First-principles data

ωB97X-D3(BJ) gives the gas-phase ligand exchange SnH3(CH3) + SiH4 → SnH4 + SiH3CH3 an activation entropy at 298 K and 1 bar (from separated reactants, singlet path) of -141.7 J/(mol K) and a zero-point contribution to the activation enthalpy (from separated reactants, singlet path) of 7.2 kJ/mol.

ωB97M-V without VV10//ωB97X-D3(BJ) gives gaseous LaEt3 (name: triethyllanthanum) (remark: not checked against measurements) a mean static electronic polarizability of 19.7 Å³.

ωB97M-V/C-PCM//B3LYP-D4 predicts that the aqueous cleavage of the Si-Ge bond of SiH2(GeH3)-GeH3 (a cluster model of SiGe) by OH⁻ (no further explicit waters, etchant at 1 mol/L, associative path) (remark: this method missed its lab check; with so few waters the separated reactants lie too high, so the etchant seems too reactive) has a Gibbs energy of the reactant complex relative to the separated reactants (25 °C) of 18.0 kJ/mol, a Gibbs energy of the first transition state relative to the separated reactants (Si-O forms, 25 °C) of 15.3 kJ/mol, a Gibbs energy of the first intermediate relative to the separated reactants (adduct, 25 °C) of -54.6 kJ/mol, a Gibbs energy of the second transition state relative to the separated reactants (Si-Ge breaks, 25 °C) of -51.6 kJ/mol, a Gibbs energy of the second intermediate relative to the separated reactants (with the bond broken and a new group on the center, 25 °C) of -87.3 kJ/mol and a Gibbs energy of the third transition state relative to the separated reactants (H transfer, 25 °C) of -59.3 kJ/mol.

LAK on r2SCAN geometries gives an O atom (bonded to 4 In at 2.10 to 2.31 Å) (the higher in coupling of 2 such) in amorphous In2O3 (defect-free, quenched sample 5) (remark: such values missed their lab check; a learned potential made the glass) a quadrupole coupling C_Q of ¹⁷O of 3.21 MHz.